Calculated properties

Cu(111) (clean surface), ordered monolayer of the carboxylic acid C7HF5O2 (R-COOH → RCOO* + ½ H2, R = pentafluorophenyl), surface density 3.64 molecules per nm², 2 in each cell
functional: optB88-vdW on rev-vdW-DF2 geometries
remark: not checked against measurements
per-molecule reaction energy ΔE$_r$ (from the uncoated surface and gaseous reactant, ΔE$_r$ < 0 favorable): -1.31 eV

bare Mo(110), ordered monolayer of the alcohol C18H38O (R-OH → RO* + ½ H2, R = octadecyl), 4.09 molecules per nm², 2 per cell
functional: rev-vdW-DF2
remark: not checked against measurements
per-molecule reaction energy ΔE$_r$ (from the uncoated surface and gaseous reactant, ΔE$_r$ < 0 favorable): -3.15 eV
SAM formation energy per area vs the unfunctionalized surface and gas-phase precursor (favorable when negative): -12.9 eV/nm²
bare-substrate work function: 4.85 eV

clean α-Al$_2$O$_3$(0001) surface, ordered monolayer of the phosphonic acid C8H19O3P (R-PO(OH)2 → RPO3H* + H*, R = octyl, H* on a surface anion), surface density 2.56 molecules per nm², 1 in each cell
functional: optB88-vdW on rev-vdW-DF2 geometries
remark: not checked against measurements; protons moved, so the layer isn't quite the equation's product; includes a rearrangement of the surface
per-molecule reaction energy ΔE$_r$ (from the uncoated surface and gaseous reactant, ΔE$_r$ < 0 favorable): -5.20 eV

bare TiN(100), ordered monolayer of the phosphonic acid C6H7O3P (R-PO(OH)2 → RPO3H* + ½ H2, R = phenyl), 3.74 molecules per nm², 1 per cell
functional: r2SCAN+rVV10 on rev-vdW-DF2 geometries
remark: not checked against measurements
per-molecule reaction energy ΔE$_r$ (from the uncoated surface and gaseous reactant, ΔE$_r$ < 0 favorable): -3.73 eV
bare-substrate work function: 2.79 eV

Ru(0001) (clean surface), ordered monolayer of the thiol C10H5F17S (R-SH → RS* + ½ H2, R = 1H,1H,2H,2H-perfluorodecyl), surface density 2.27 molecules per nm², 1 in each cell
functional: BEEF-vdW on rev-vdW-DF2 geometries
remark: not checked against measurements
per-molecule reaction energy ΔE$_r$ (from the uncoated surface and gaseous reactant, ΔE$_r$ < 0 favorable): -2.51 eV
bare-substrate work function: 5.23 eV

bare Co(0001), ordered monolayer of the phosphonic acid C12H27O3P (R-PO(OH)2 → RPO3H* + ½ H2, R = dodecyl), 4.76 molecules per nm², 1 per cell
functional: rev-vdW-DF2
remark: not checked against measurements
per-molecule reaction energy ΔE$_r$ (from the uncoated surface and gaseous reactant, ΔE$_r$ < 0 favorable): -2.53 eV
SAM formation energy per area vs the unfunctionalized surface and gas-phase precursor (favorable when negative): -12.0 eV/nm²
bare-substrate work function: 5.23 eV

bare W(110), ordered monolayer of the thiol C2H6S (R-SH → RS* + ½ H2, R = ethyl), 4.72 molecules per nm², 1 per cell
functional: BEEF-vdW on rev-vdW-DF2 geometries
remark: not checked against measurements
per-molecule reaction energy ΔE$_r$ (from the uncoated surface and gaseous reactant, ΔE$_r$ < 0 favorable): -2.15 eV
bare-substrate work function: 5.07 eV

clean monoclinic HfO$_2$($\bar{1}$11), ordered monolayer of the amine C8H19N (R-NH2 → RNH2*, R = octyl), surface density 4.58 molecules per nm², 2 in each cell
functional: rev-vdW-DF2
remark: not checked against measurements
per-molecule reaction energy ΔE$_r$ (from the uncoated surface and gaseous reactant, ΔE$_r$ < 0 favorable): -1.62 eV
SAM formation energy per area vs the unfunctionalized surface and gas-phase precursor (favorable when negative): -7.4 eV/nm²

bare Cu$_2$O(111) surface, ordered monolayer of the amine C10H6F17N (R-NH2 → RNH2*, R = 1H,1H,2H,2H-perfluorodecyl), surface density 3.23 molecules per nm², 1 in each cell
functional: BEEF-vdW on rev-vdW-DF2 geometries
remark: not checked against measurements; a non-stoichiometric surface may be more stable; includes a rearrangement of the surface
per-molecule reaction energy ΔE$_r$ (from the uncoated surface and gaseous reactant, ΔE$_r$ < 0 favorable): -2.28 eV

H:Si(100)-(2×1) with one Si–H bond per dimer atom, ordered monolayer of the alkyne C10H18 (Si-H* + R-C≡CH → Si-CH=CHR*, R = octyl), surface density 3.38 molecules per nm², 2 in each cell
functional: optB88-vdW on rev-vdW-DF2 geometries
remark: not checked against measurements
per-molecule reaction energy ΔE$_r$ (from the uncoated surface and gaseous reactant, ΔE$_r$ < 0 favorable): -2.87 eV

bare Au(111), ordered monolayer of the phosphonic acid C4H11O3P (R-PO(OH)2 → RPO3H* + ½ H2, R = butyl), 4.58 molecules per nm², 1 per cell
functional: BEEF-vdW on rev-vdW-DF2 geometries
remark: not checked against measurements; without the herringbone reconstruction
per-molecule reaction energy ΔE$_r$ (from the uncoated surface and gaseous reactant, ΔE$_r$ < 0 favorable): -0.18 eV
bare-substrate work function: 5.34 eV

bare monoclinic WO3(001), ordered monolayer of the carboxylic acid C12H24O2 (R-COOH → RCOO* + H*, R = undecyl, H* on a surface anion), 1.84 molecules per nm², 1 per cell
functional: r2SCAN+rVV10 on rev-vdW-DF2 geometries
remark: not checked against measurements; protons moved, so the layer isn't quite the equation's product
per-molecule reaction energy ΔE$_r$ (from the uncoated surface and gaseous reactant, ΔE$_r$ < 0 favorable): -2.12 eV

bare (101)-oriented anatase TiO$_2$ substrate, ordered monolayer of the thiol C18H38S (R-SH → RS* + H*, R = octadecyl, H* on a surface anion), surface density 5.17 molecules per nm², 2 in each cell
functional: rev-vdW-DF2
remark: not checked against measurements; not every molecule is bonded to the surface; protons moved, so the layer isn't quite the equation's product
per-molecule reaction energy ΔE$_r$ (from the uncoated surface and gaseous reactant, ΔE$_r$ < 0 favorable): -2.15 eV
SAM formation energy per area vs the unfunctionalized surface and gas-phase precursor (favorable when negative): -11.1 eV/nm²